{"formula": "Ba2Al7Ge", "sg": "P-4m2", "xc": "r2SCAN", "elastic constant C11 [GPa]": 89.7, "elastic constant C12 [GPa]": 36.3, "elastic constant C13 [GPa]": 32.6, "elastic constant C33 [GPa]": 110, "elastic constant C44 [GPa]": 46.0, "elastic constant C66 [GPa]": 33.8}
{"formula": "Pd(AsF6)2", "sg": "P-1", "xc": "r2SCAN+rVV10", "elastic constant C11 [GPa]": 67.4, "elastic constant C12 [GPa]": 10.7, "elastic constant C13 [GPa]": 12.6, "elastic constant C22 [GPa]": 22.7, "elastic constant C23 [GPa]": 17.7, "elastic constant C33 [GPa]": 38.4}